formula; symmetry; system; functional; result; experimental value
Ba3SrNb2Mo2O12; I-42d; -; r2SCAN; "density 6.55 g/cm³; cohesive energy 6.23 eV/atom"; -
ScNi4B2; C2/c; -; r2SCAN; volume 10.8 Å³ per atom; -
La2NiO3(OH)F; Ama2; -; r²SCAN+U; net moment 0.00 μB per atom; -
sodium tetrafluoroborate (NaBF4); P3121; -; PBE; "density 2.34 g/cm³; energy above competing phases 14 meV/atom; cohesive energy 4.93 eV/atom"; NaBF4 (phase not stated): density = 2.47 g/cm³ (298 K, orthorhombic crystals)
Cs2Ni3Se4; Fmmm; -; PBE; calculated band gap 0.59 eV; -
yttrium diselenide (YSe2); P4/nmm; -; PBE; volume 23.1 Å³ per atom; -
Li2WSiO6; R3; -; r2SCAN; "shear modulus 140.4 GPa; Young's modulus 336 GPa"; -
LiTaNb; Cmme; -; r2SCAN; volume 18.5 Å³ per atom; -
Hf3(BO3)4; I432; -; DD-r²SCANH with spin-orbit coupling; excess of the least direct gap over the band gap by DD-r2SCANH 0.00 eV; -
RbBiHf2O6; Amm2; -; HSEsol; "calculated least direct gap 4.96 eV; energy above competing phases 19 meV/atom"; -
La2Y4O9; C2/m; -; r2SCAN; "density 5.80 g/cm³; cohesive energy 7.08 eV/atom"; -
CoAlO3; R32; no spin; r²SCAN+U; "shear modulus 169 GPa; Young's modulus 418 GPa"; -
WFe4CoAl4; P4/m; -; r2SCAN; volume 11.8 Å³ per atom; -
chromium ferrite (Fe2CrO4); Imma; -; r2SCAN; "largest atomic moment 3.59 μB; magnetisation 0.46 T; size of the spin polarisation at Fermi level 45 %; lead of parallel spins over the best other order -156 meV per magnetic atom"; Fe2CrO4 (spinel, Fd-3m): saturation moment per atom = 0.343 μB (4 K)
H3Br3O2; P1; -; optB86b-vdW; calculated least direct gap 1.93 eV; -
TiCo3Si2; P6/mmm; -; PBE; "density 6.32 g/cm³; energy above competing phases 123 meV/atom; cohesive energy 5.43 eV/atom; states at Fermi level 0.81 per eV per atom"; -
Cu2ZnSiSe4; Pmn21; -; HSEsol; energy of formation -0.56 eV per atom; -
NaTlO2; R-3m; -; the RPA on formation and cohesion (on PBE's orbitals); "formation energy by the RPA -1.23 eV per atom; cohesive energy by the RPA 3.22 eV per atom"; -
CuBe2B; Fm-3m; -; r²SCANh; energy of formation 0.33 eV per atom; -
orthorhombic lithium thiogallate; -; -; G0W0 with the Wannier-Mott model (from r²SCAN); energy of the lowest direct exciton by G0W0 and the Bethe-Salpeter equation 4.79 eV; -
Ba2PBr; Fd-3m; -; DD-RSH-CAM with spin-orbit coupling; calculated band gap 2.23 eV; -
CsBiIn2O6; P63/m; -; r2SCAN; "density 5.52 g/cm³; energy above competing phases 17 meV/atom; cohesive energy 4.01 eV/atom"; -
K3LiPb2O6; C2/m; -; r²SCAN+rVV10; volume 14.6 Å³ per atom; -
Li5OCl3; Cmcm; no spin; r2SCAN; "shear modulus 23 GPa; Young's modulus 59 GPa"; -
Ta4WOsB4; P4/mnc; -; PBE; "density 15.63 g/cm³; energy above competing phases 24 meV/atom; cohesive energy 8.08 eV/atom; states at Fermi level 0.44 per eV per atom"; -
CaLu2HfO4F4; I-4; -; r2SCAN; volume 12.5 Å³ per atom; -
TiCoPdAl; F-43m; -; r²SCAN+rVV10; "density 7.25 g/cm³; cohesive energy 5.18 eV/atom; states at Fermi level 0.391 per eV per atom"; -
MgHfF6; Fm-3m; -; HSE06; "calculated least direct gap 9.71 eV; density 4.14 g/cm³; energy above competing phases -54 meV/atom"; -
cobalt trifluoride (CoF3); P42/mnm; -; r²SCANh; calculated band gap 2.96 eV; -
CaAlSiH; P3m1; -; derived from diffusion Monte Carlo on cohesion (with LDA's fixed nodes, against r²SCAN+rVV10); lowering of the cohesive energy by diffusion Monte Carlo 0.30 eV per atom; -
Mn3GeO6; R3; -; r²SCAN+U; volume 10.4 Å³ per atom; -
CrNi3B5; Cmcm; -; r2SCAN; "density 6.63 g/cm³; energy above competing phases 14 meV/atom; cohesive energy 5.66 eV/atom; states at Fermi level 0.29 per eV per atom"; -